DFT results

## trigonal Ni2PtCo3(11-20) slab (space group P3m1), 7.7-Å-thick slab
DFT (PBEsol) results
density of states within about 0.2 eV of the Fermi level: 1.200 states/eV per atom
spin polarisation near the Fermi level: -70.24 %
largest spin moment on one atom: 1.992 μB

## La3Sb (space group Pm-3m), (111) surface, 8.5 Å film
r2SCAN meta-GGA results
density of states within about 0.2 eV of the Fermi level: 1.389 states/eV per atom

## tetragonal Pt2LaMg2(100) slab (space group I4/mmm), 8.1-Å-thick slab
DFT (PBEsol) results
remark: doubtful
density of states within about 0.2 eV of the Fermi level: 0.457 states/eV per atom

## rhombohedral Al2Ag5(10-11) slab (space group R-3m), 5.0-Å-thick slab
DFT (PBEsol) results
remark: doubtful: the cells may differ in a second way, such as a distortion that only some of them made, so their differences needn't come from the stated change
density of states within about 0.2 eV of the Fermi level: 0.344 states/eV per atom

## orthorhombic AlY4Se2(010) slab (space group Cmcm), 13.2-Å-thick slab
HISS results
density of states within about 0.2 eV of the Fermi level: 0.643 states/eV per atom

## tetragonal Co3Fe5(100) slab (space group I4/mmm), 4.0-Å-thick slab
PBEsol+SOC results
density of states within about 0.2 eV of the Fermi level: 0.874 states/eV per atom
largest spin moment on one atom: 2.792 μB
largest orbital moment on one atom, in size: 0.093 μB

## cubic AlPtLi2(110) slab (space group F-43m), 6.4-Å-thick slab
HSE12s results
density of states within about 0.2 eV of the Fermi level: 0.362 states/eV per atom

## orthorhombic Pd6Pt2V(100) slab (space group Fmmm), 3.8-Å-thick slab
HSE06 hybrid DFT results
remark: doubtful
density of states within about 0.2 eV of the Fermi level: 0.321 states/eV per atom